DFT results

| Compound | Symmetry | System | Method | Remark | Result |
|---|---|---|---|---|---|
| W | Im-3m | under a constant hydrostatic pressure of 4 GPa, in tension along [111], other stresses relaxed, stress and strain counted from the hydrostatic state | r²SCAN | - | lateral strain normal to both the tensile axis and [11̄0] at 30% elongation -7.1 % |
| reaction SiCH3* → CH3* + Si* on Ru/Si-terminated CsCl-type RuSi(110) | - | - | rev-vdW-DF2 | - | dTS(C-Si), breaking bond 2.91 Å; magnitude of the TS imaginary frequency with the slab atoms held fixed 40 cm-1; net Bader charge of the adsorbate at the transition state 0.16 e; zero-point energy correction to the forward activation energy -0.03 eV |
| reaction SiCl2* → SiCl* + Cl* on Ni/Si-terminated NiSi(111) precovered with 3.5 Cl per nm² | - | slab cell with a surface area of 1.16 nm² | harmonic transition-state theory on optB88-vdW//rev-vdW-DF2 | the same calculation in rev-vdW-DF2 missed its lab check on clean surfaces' barriers; the saddle has no imaginary mode on a rigid slab; the surface itself rearranges; the layer rearranges into a higher form than its reference, and a lower one may exist; any barrier to entering the layer is left out | log10 of the unblocked reaction probability per gas-surface encounter at 300 °C (no blocking by the layer) 0.0 |
| Ir(CF₃C(O)CC(CF₃)O)(CO)₂(a) → Ir(CO)₂(a) + CF₃C(O)CC(CF₃)O(a) on iridium (211) | - | - | rev-vdW-DF2 | this method puts whole depositions too far uphill | ΔE of reaction with adsorbates at infinite separation -0.93 eV |
| Si(NH₂)(NHSiH₃)₃ + H₂O → SiH₃(NH₂) + Si(OH)(NH₂)(NHSiH₃)₂ (in water) | - | undissociated solutes at 1 mol L⁻¹ in pure water, no explicit solvent molecules | r²SCAN-D4/SMD//B3LYP-D4 | checked against only a few measurements | change in Gibbs energy on reaction at 25 °C -42.6 kJ mol⁻¹ |
| the gas-phase abstraction SiH2I2 + CH3 → SiH2I + CH3I | - | - | collision-limit rate theory on ωB97M-V//ωB97X-D3(BJ) | no saddle was found, and the real rate may be far lower; a second search found a slower path, over a saddle | upper bound on log10 k_HPL at 100 °C (k in cm³/molecule/s) -18.3; upper bound on log10 k_HPL at 200 °C (k in cm³/molecule/s) -16.2; upper bound on log10 k_HPL at 300 °C (k in cm³/molecule/s) -14.9; upper bound on log10 k_HPL at 400 °C (k in cm³/molecule/s) -14.0 |
| Cl at the coincidence interface of Mo(001) with TiN(001) | - | one solute atom per 0.79 nm², matched at 8:9 surface cells, rotated by 45°, TiN strained by -0.7% and -0.7% | r²SCAN | this method missed its lab check; an idealized interface, with no sites tried inside the TiN | solute-induced change in the work of separation per solute atom in the Rice-Wang model, solute on the Mo side after fracture (negative = embrittling) -3.47 eV; change in ideal work of separation per area, solute remaining on the Mo surface -0.70 J/m2 |
| a-InZnO (In:Zn = 2:1) | - | Zn atom (bonded to 4 O at 1.92 to 2.05 Å), defect-free quenched configuration #1 | r²SCAN | such values missed their lab check; a learned potential made the glass | C_Q (e²qQ/h) of ⁶⁷Zn -19.2 MHz; quadrupolar asymmetry parameter ηQ 0.79 |
| gaseous Rh(hfac)⁻ | - | doublet, anion of: (hexafluoroacetylacetonato)rhodium | B2GP-PLYP-D3(BJ)//ωB97X-D3(BJ) | - | quartet-state electronic energy with respect to the doublet state 0.29 eV |
| Mo(110) (clean) vs. a-HfO₂ (6.7 OH nm⁻²) | - | initial uptake of MoCl5 after the inhibitor 3-hexyne (100 Pa; a full layer wherever it stays), under 10 Pa of precursor | transition-state theory on r²SCAN+rVV10 (no better than guessing on published processes) | this method missed its lab check on sticking probabilities; first steps on ideal surfaces, not a film's selectivity; one patch of a glass that a learned potential made; the limits are for a further step that takes 1 s or no time; this approach missed its lab check on selectivity; uptake on HfO2 may be too high; uptake on Mo(110) is rough | lower bound on the base-10 logarithm of the uptake rate on Mo(110) relative to HfO₂ at 400 °C -2.4; lower bound on the base-10 logarithm of the uptake rate on Mo(110) relative to HfO₂ at 550 °C -5.2; upper limit of log10(R_Mo(110)/R_HfO₂) for uptake at 400 °C 0.0; upper limit of log10(R_Mo(110)/R_HfO₂) for uptake at 550 °C 0.0 |
| InP (indium phosphide) | - | N incorporated on the P sublattice (NP), charge 0, Td symmetry, local vibrational mode: the only one, 3-fold degenerate | r²SCAN | - | fraction of the mode's kinetic energy localized on the defect's N atom 0.94 |
| clean Ru(0001) | - | C atom (in C14H17Ru; bonded to 2 H and 2 C; one of 2 alike) of the adsorbed product of the step Ru(EtCp)2 → C14H17Ru* + H* (Ru(EtCp)2 dissociates at a C-H bond of an ethyl's CH3), adsorbed at a surface density of 0.99 × 10¹⁴ per cm² | r²SCAN on r²SCAN+rVV10 geometries | the product may have lower forms | ground-state q_Bader(C) 0.05 e; initial-state C 1s CLS range over like atoms (max − min) 0.14 eV |
| hole-induced peroxide defect (self-trapped holes, net charge +2) in amorphous In-Ga-Zn oxide of atomic ratio In:Ga:Zn = 5:1:3 | - | on atoms within a few Å of an O site at the top of the valence band, originally bonded to Zn at 1.95 Å, Zn at 2.05 Å, In at 2.15 Å, In at 2.19 Å, Fermi level at the conduction band minimum, against the perfect film | DD-PBE0 | a learned potential made the glass; not checked against measurements, and a related check on crystals missed; one site in one model | formation energy in charge state +2 3.56 eV |
| the reaction SiH3SiHSiH3* → SiH3SiH* + SiH3* on Si-terminated ZrSi2(021) (axes c < a < b) | - | - | harmonic transition-state theory on r²SCAN+rVV10//rev-vdW-DF2 | the same calculation in rev-vdW-DF2 missed its lab check on barriers; an earlier saddle may be higher | lg(k_fwd/s⁻¹) at 200 °C 8.6; lg(k_fwd/s⁻¹) at 300 °C 9.3; lg(k_fwd/s⁻¹) at 400 °C 9.8 |
| amorphous In-Ga oxide (In:Ga = 2:1) | - | In atom (bonded to 6 O at 2.08 to 2.31 Å), defect-free, quenched sample 1 | r²SCAN with semicore states | such values missed their lab check, which had only other elements; a learned potential made the glass | QCC C_Q for In-115 -138 MHz |
| amorphous-phase Al₂O₃ | - | one Kr atom, lowest-energy solute site in one amorphous cell, centred 2.33 Å from the nearest atom of the solute-free host, minimum solute–host separation r(Kr–Al) = 2.75 Å | r²SCAN+rVV10 | not checked against measurements; a learned potential made the glass | energy of solution from the gas phase (negative if energetically favourable) 1.26 eV; E_sol(with ZPE) − E_sol(without ZPE) 0.02 eV |
| bare TiN(100) | - | C atom (bonded to 2 C and O, and to Ti of the surface) of intact adsorbed acetylacetone (enol), coverage 0.86 per nm² | r²SCAN ΔSCF on r²SCAN+rVV10 geometries | its lab check passed, but had no case like this | C 1s core-level binding energy (CLBE, Fermi-level reference, aligned to one measured peak) 285.32 eV |
| gas-phase ion-pair formation e⁻ + SnMe2(tBu) → SnMe(tBu)⁺ + CH3⁻ + e⁻ | - | - | ωB97M-V//ωB97X-D3(BJ) | not checked against measurements | thermochemical threshold Eth(0 K) 8.84 eV |
| isolated system of one neutral ruthenium atom and one neutral indium atom | - | pair energy minus the sum of the isolated-atom energies, lowest state found | scalar-relativistic PBE0 | not checked against measurements | V(r = 2.4 Å) -1.511 eV |
| GaN (gallium nitride) | - | Nb incorporated on the Ga sublattice (NbGa), total spin moment of 0 μB in the +2 charge state and 1 μB in the +1 charge state | HSE06 | - | generalized coordinate change ΔQ, charge states +2/+1 1.39 amu^½ Å; largest shift in atomic position between the relaxed +2 and +1 charge states 0.10 Å |
| polar Pca2₁ phase of Hf₀.₅Zr₀.₅O₂ with 6.25 cat.% Si | - | (001) thin film under -3% biaxial strain, one quasirandom Hf₁₅Zr₁₅Si₂O₆₄ supercell | r²SCAN+rVV10 | not checked against measurements | calculated band gap Eg (counting any defect levels) 4.43 eV |
| pristine AlN(101̄0) | - | etch step SOCl2(g) → Cl (on 1 Al) + SOCl (on 1 Al and 1 N) (SOCl2 breaking its S-Cl bond), A_cell = 0.93 nm² | r²SCAN+rVV10 | not checked against measurements | relative energy of the product (separated reactants = 0) -4.97 eV |
| gaseous GeF4(NHMe2) | - | name: (dimethylamine)tetrafluorogermanium | PBE0-D3(BJ)//ωB97X-D3(BJ) | not checked against measurements | vertical ionization potential 11.63 eV; adiabatic ionization potential (cation consists of loosely bound fragments) 8.72 eV; adiabatic EA (anion relaxes to weakly associated fragments) 0.87 eV; VDE of the anionic complex of weakly interacting fragments 3.98 eV |
| amorphous In-Ga-Zn-O (In:Ga:Zn = 4:2:3) | - | O atom (neighbours Ga at 1.88 Å (which has 4 O), In at 2.19 Å (5 O), In at 2.33 Å (6 O), In at 2.41 Å (6 O); 2.99 Å from the defect) at an O vacancy (charge +1; the missing O was bonded to 1 In and 2 Ga; nearest metals Ga at 1.8 Å, In at 1.9 Å, Ga at 2.9 Å, In at 3.0 Å and Zn at 3.3 Å) | r²SCAN | not checked against measurements; a learned potential made the glass; this form is never the stable one in HSE06 | contact hyperfine parameter for O-17 -30.2 MHz; smallest-magnitude principal value of the ¹⁷O hyperfine tensor -18.4 MHz; ¹⁷O hyperfine principal value (intermediate in magnitude) -18.6 MHz; largest-magnitude principal component of the oxygen-17 hyperfine interaction -53.5 MHz |